With hybrid DFT (HSE06), we obtain for Al$_3$Co (P$\bar{1}$, #2) a density of states within about 0.4 eV of the Fermi level of 0.199 states/eV per atom. With PET-MAD-S 1.6 (machine-learned potential), we obtain for Ba2CaS3 (Immm) (remark: without LO-TO splitting) a highest zone-center phonon frequency of 233 cm-1. With rVV10, we obtain for a sheet of Bi5SbS4Te5 (Cm) (2 layers) a mean electron effective mass of 0.10 m_e. With DFT (r2SCAN), we obtain for neutral C at an interstitial site in BGe$_2$Ru$_2$Sr (P4/mmm, #123) (calculated in a cell of 24 atoms) a largest shift of a host atom of 0.342 Å. With DFT (r2SCAN), we obtain for the (1 1 0) CuMnSe$_3$Sr surface (Cmcm, #63) (7.5 Å thick film) a density of states within about 0.2 eV of the Fermi level of 0.316 states/eV per atom, a spin polarisation near the Fermi level of 98.23 % and a largest spin moment on one atom of 4.157 μB. Calculations on N$_8$SiSn$_5$ (R$\bar{3}$m, #166) with PET-OMAD-S+D3(BJ) (machine-learned potential) yield a shear modulus (Hill average) of 107.0 GPa, a Young's modulus (Hill average) of 271.1 GPa, a highest zone-centre vibration of the computed cell of 775.7 cm⁻¹, an energy of mixing from Si3N4 and Sn3N4 in the Fd-3m structure of 78.50 meV/atom, a Poisson's ratio (Hill average) of 0.267 and a Vickers hardness (empirical estimate) of 16.16 GPa. With vdW-DF-cx, we obtain for PtRh$_2$Ru (I$\bar{4}$m2, #119) (remark: doubtful: it includes the strain energy of another functional's geometry) a formation energy of 0.01 eV/atom. Calculations on PbS$_3$SeSn$_3$ (Cm, #8) with DFT-LDA yield a hole mass (harmonic mean over directions) of 0.167 m_e. Calculations on a neutral Pt antisite on the Si site (site 3 of 3) in Ir$_3$PtSi$_4$Y$_2$ (P$\bar{4}$m2, #115) (30-atom simulation cell, with respect to the elemental phases) with DFT (PBEsol) yield a formation energy of 2.19 eV. Calculations on Cd$_3$S$_3$TeZn (P3m1, #156) with hybrid DFT (HSE06) (remark: doubtful) yield a calculated widest gap near the Fermi level of 0.618 eV. Calculations on a neutral Al antisite on the Ni site in Al$_3$LaNi$_2$ (P6/mmm, #191) (54-atom simulation cell, with respect to the elemental phases) with OFR2 (remark: doubtful: it includes the strain energy of another functional's geometry) yield a formation energy of 0.34 eV. With r2SCAN+rVV10, we obtain for the (1 1 0) Hf$_2$NiTa surface (P4/mmm, #123) (11.0 Å thick film) a density of states within about 0.2 eV of the Fermi level of 0.918 states/eV per atom.